Computed values

formula	symmetry	functional	net moment [μB per atom]
ThCoGe3	I4mm	r²SCAN	0.00